DFT results

DFT-r2SCAN predicts that Pd$_{7}$Se$_{6}$ (#123) has a formation energy from the elements of -0.34 eV per atom.
DFT-r2SCAN gives In$_{2}$Si$_{2}$O$_{7}$ (#12) a formation energy from the elements of -2.51 eV per atom.
DFT-r2SCAN gives SrIr$_{2}$Si$_{2}$ (#129) a net magnetization of 0.00 Bohr magnetons per atom.
DFT-r2SCAN predicts that a VOsB$_{4}$(001) slab (#51) has a work function of 4.69 eV.
DFT-r2SCAN predicts that Zr$_{6}$ON (#155) has a shear modulus G of 66 GPa and a Young's modulus E of 171 GPa.
DFT-r2SCAN gives Mo$_{3}$As (#223) a mass density of 10.02 g cm⁻³, an atomisation energy per atom of 4.95 eV per atom and a density of states at the Fermi level of 0.565 per eV per atom.
an optimally tuned hybrid (PBE-based) predicts that corundum-type Ga$_{2}$O$_{3}$ has a tuned amount of Fock exchange in the short range of 25.2 % and a spread of the Wannier function used for tuning of 1.19 Å².
DFT-HSE06 predicts that Y$_{2}$MnIrO$_{6}$ (#14) has a formation energy from the elements of -2.50 eV per atom.
DFT-r2SCAN gives gamma-Ca$_{2}$GeO$_{4}$ a mass density of 3.56 g cm⁻³, an energy relative to the most stable decomposition products of -34 meV per atom and an atomisation energy per atom of 5.55 eV per atom. In the lab, it shows a density of 3.53 g/cm³ (γ, olivine type).
DFT-r2SCAN gives RbKCuVSe$_{4}$ (#22) a formation energy from the elements of -1.07 eV per atom.
DFT-r2SCAN gives ScCo$_{7}$Ga$_{16}$ (#1) (remark: the magnetic order is undecided) a max. atomic moment of 0.11 μ_B, a magnetization of 0.01 T, a magnitude of the spin polarisation P at the Fermi energy of 1 % and an E(lowest non-FM order) − E(FM) of 0.0 meV per magnetic atom.
HSE06, as a correction to r2SCAN+rVV10 predicts that the (001) surface of beta-TeO2 (Pbca) has a HSE06-calculated ionization energy (IE) of 6.34 eV and an EA (HSE06) of 3.00 eV.
r2SCAN+U gives Ca$_{5}$V$_{3}$O$_{13}$ (#147) a mean atomic volume of 13.6 Å^3/atom.
r2SCAN+rVV10 gives LaTa$_{3}$Se$_{6}$ (#193) a mean atomic volume of 23.3 Å^3/atom.
DFT-r2SCAN predicts that Ba$_{3}$AgCrN$_{3}$ (#176) has a formation energy from the elements of -0.79 eV per atom.
DFT-PBEsol gives ZrTa$_{2}$C$_{3}$ (#12) a net magnetization of 0.00 Bohr magnetons per atom.